DFT results

We ran DFT (PBEsol) on CdCoF4 (space group Cmmm) (magnetic moments reversed on every other (110) plane) and found that its magnetization M is 0.00 μB per atom. When SbFeSe3 (space group R3) (-1.6% [11-20] uniaxial strain) is calculated with DFT (PBEsol), the magnetization M is 0.00 μB per atom. When Mn2TiSnO6 (space group R3) (constrained to the Mn2ZrSnO6 lattice) is calculated with PBE+U, the magnetization M is 0.00 μB per atom. When MnAu2 (space group I4/mmm) ((001)-plane biaxial strain: -3%) is calculated with AM05, the magnetization M is 1.33 μB per atom. Measurements on unstrained MnAu2 (tetragonal, I4/mmm) find a saturation moment per atom of 1.16 μB (in a saturating field, field-induced ferromagnetic state, extrapolated to infinite field and 0 K, magnetization). When EuCo2Al9 (space group P6/mmm) (at 10 GPa) is calculated with DFT (PBEsol), the magnetization M is 0.58 μB per atom. When MgRuO3 (space group R-3) (constrained to the MgFeO3 lattice) is calculated with DFT (PBE), the magnetization M is 0.09 μB per atom. When Ba2CuMoSe6 (space group I4/m) is calculated with DFT (LDA), the magnetization M is 0.12 μB per atom. When La2FeAlO6 (space group R-3) is calculated with DFT (PBE), the magnetization M is 0.50 μB per atom. We ran DFT (LDA) on hcp thulium ((0001)-plane biaxial strain: +3%) and found that its magnetization M is 1.12 μB per atom. In the lab, unstrained Tm (P63/mmc) shows a saturation moment per atom of 7.14 μB (extrapolated to 0 K). We ran BLYP on Nb2VN3 (space group Immm) (at 1.5 GPa) and found that its magnetization M is 0.25 μB per atom. When PdNi (space group P-3m1) (under biaxial strain of -3% in the (0001) plane, other dimensions fixed) is calculated with DFT (r2SCAN), the magnetization M is 0.52 μB per atom. We ran PBE+U on K2Ti7V2O19 (space group C2/m) and found that its magnetization M is 0.07 μB per atom.